We ran r2SCAN molecular dynamics on one impact of a neutral 25 eV Ar atom on α-quartz SiO2(0001) (9.7 geminal silanols per nm²) with 9.7 OH per nm² replaced by Cl (target at 0 K, bombarded at normal incidence, line of incidence 1.93 Å from Cl (0.7 Å above the surface) and 0.54 Å from O (1.4 Å deep), depth zero at the highest host atom, negative on the vacuum side) (remark: one trajectory, not a mean) and found that its projectile nearest-neighbour distance after 1.2 fs is 3.67 angstrom, its projectile nearest-neighbour distance after 7.1 fs is 3.14 angstrom, its projectile nearest-neighbour distance after 13 fs is 2.67 angstrom, its projectile nearest-neighbour distance after 19 fs is 2.31 angstrom, its projectile nearest-neighbour distance after 25.1 fs is 2.16 angstrom and its projectile nearest-neighbour distance after 31.4 fs is 2.13 angstrom.